{"formula": "cubic WSTe", "sg": "F-43m", "case": "(110) facet, film 9.0 angstroms in thickness", "xc": "HSE06", "calculated bandgap [eV]": 0.00}
{"formula": "trigonal NaGeBiTe3", "sg": "P3m1", "case": "(11-20) facet, film 6.5 angstroms in thickness", "xc": "HSE06", "calculated bandgap [eV]": 1.05}
{"formula": "tetragonal BaIn3Bi", "sg": "I4mm", "case": "(100) facet, film 7.3 angstroms in thickness", "xc": "HISS", "calculated bandgap [eV]": 0.00}
{"formula": "hexagonal Ge5Si", "sg": "P-62m", "xc": "r2SCAN", "calculated bandgap [eV]": 0.32}
{"formula": "tetragonal Mg2PdBi", "sg": "P4/mmm", "xc": "HSE06", "calculated bandgap [eV]": 0.00}
{"formula": "monoclinic Sr2Bi2O2S3", "sg": "C2/m", "case": "(010) facet, film 5.9 angstroms in thickness", "xc": "HSE06", "calculated bandgap [eV]": 0.44}
{"formula": "monoclinic Zr4Ta2Si5", "sg": "C2/m", "xc": "HSE06", "calculated bandgap [eV]": 0.00}
{"formula": "rock-salt gallium phosphide", "case": "(001) facet, film 7.6 angstroms in thickness", "experiment": "bulk GaP (F-43m): band gap 2.26 eV (approximate)", "xc": "PBEsol+D3(BJ)", "calculated bandgap [eV]": 0.00}